According to RPBE, argon solute at the Σ5 (310)[001] coincidence-site-lattice symmetric tilt boundary in bcc molybdenum (one solute atom per 0.78 nm²) (remark: only its sign in r2SCAN was checked against measurements) has a Rice-Wang change in work of separation per solute atom, solute left in its as-cleaved position (negative if embrittling) of -6.55 eV. At the HSE06 level, the Si-Mg pair (Si<sub>Zr</sub>–Mg<sub>Zr</sub>) in monoclinic ZrO<sub>2</sub> (charge -1, spin 1/2, about C1 symmetry, nucleus: Si with 4 O at 1.60 to 1.68 Å, part of the defect, 3.28 Å from the atom with the most spin) (remark: this charge is never the stable one) shows a Voronoi spin population of the atom of -0.001 electrons. At the HSE06 ΔSCF level, a Hf atom (bonded to 6 O at 2.03 to 2.58 Å and 1 N at 2.14 Å; bonded to the added N; 0.8 Å into the orthorhombic Hf0.5Zr0.5O2 from the interface) at an O vacancy with added N (charge +1; 0.6 Å into the orthorhombic Hf0.5Zr0.5O2 from the interface) in a stack of o-Hf<sub>0.5</sub>Zr<sub>0.5</sub>O<sub>2</sub>(100) on a-SiO<sub>2</sub> (remark: atoms' shifts narrowly missed their lab check; one small model of the interface; the alloy is an ordered stand-in; includes a wider rearrangement of the stack; the frozen core made Hf's shifts 21% too large in test molecules) shows a Hf 4f core-level shift from the average line within undefected orthorhombic-phase Hf<sub>0.5</sub>Zr<sub>0.5</sub>O<sub>2</sub> of 0.26 eV. According to RPBE on rescaled rev-vdW-DF2 geometries, near-surface O out-diffusion in W(110) (the most weakly bound atom of an adsorbed layer of 10.5 O atoms/nm² (6 per cell), with the others left on the surface, from its most stable site 2.15 to 4.3 Å deep to that up to 2.15 Å deep) (remark: not checked against measurements; not the effective barrier, as the route passes a lower minimum that would trap the atom) has a saddle-point energy relative to the initial site, ZPE not included of 0.69 eV.